Computed values

At the vdW-DF-C09 level, the (100) face of tetragonal TaIrZn2 (I-4m2, tetragonal) (d_slab = 4.2 Å) shows a vacuum work function of 3.6 eV. At the DFT-PBEsol level, the (100) face of tetragonal Ni4Zn3Ge (I4/mmm, tetragonal) (d_slab = 5.7 Å) shows a vacuum work function of 4.7 eV. At the DFT-PBEsol level, the (10-10) face of hexagonal ScAgGe (P-62m, hexagonal) (d_slab = 19.7 Å) shows a vacuum work function of 3.9 eV. According to DFT (LDA), the (100) surface of InBi (P4/nmm) (12.2 Å film) has a vacuum work function of 4.3 eV. According to DFT-PBEsol, the (100) face of tetragonal MgScHf (P4/nmm, tetragonal) (d_slab = 7.9 Å) has a vacuum work function of 3.3 eV. At the HISS level, the (110) face of cubic ScRuNiZn (F-43m, cubic) (d_slab = 6.4 Å) shows a vacuum work function of 4.2 eV. According to DFT-HSE06, the (001) face of monoclinic PdGeBi (C2/m, monoclinic) (d_slab = 15.0 Å) (remark: doubtful) has a vacuum work function of 4.1 eV. At the vdW-DF3-opt2 level, the (100) face of tetragonal Ga3Al2N2P3 (I-4m2, tetragonal) (d_slab = 5.4 Å) shows a vacuum work function of 4.9 eV. At the DFT-r2SCAN level, the (100) face of monoclinic Mg3Hf2TaN6 (C2/m, monoclinic) (d_slab = 19.9 Å) shows a vacuum work function of 2.1 eV. According to DFT (LDA), the (001) surface of Zr3Se4 (C2/m) (11.8 Å film) has a vacuum work function of 4.8 eV. According to r2SCAN+D3(BJ)-ATM+SOC, the (110) face of MnP-type ZrTe (d_slab = 8.3 Å) (remark: doubtful) has a vacuum work function of 3.8 eV. According to DFT-PBEsol, a (100) film of SrAuBi2 (film thickness ~7 Å, plane indexed on the ordered lattice, Ca replacing the outermost Sr atoms) has a vacuum work function of 3.8 eV. According to DFT-HSE06, a (10-10) film of RuZn2Si (film thickness ~10 Å, plane indexed on the ordered lattice, Rh replacing the outermost Ru atoms) has a vacuum work function of 4.2 eV. According to DFT-HSE06, the (110) face of tetragonal Mn2FePtNi2 (P4mm, tetragonal) (d_slab = 3.8 Å) (remark: doubtful: the run may have ended in a false, metastable or unconverged electronic or spin state) has a vacuum work function of 4.3 eV. According to r2SCAN+SOC, the (10-10) face of trigonal Mg6PtAg2 (P-3m1, trigonal) (d_slab = 8.1 Å) (remark: doubtful: the cells may differ in a second way, such as a distortion that only some of them made, so their differences needn't come from the stated change) has a vacuum work function of 3.8 eV. At the HLE17 level, the Cl_O defect in a sheet of TeO3 (sublattice concentration 1/24) (remark: doubtful) shows a vacuum work function of 8.6 eV.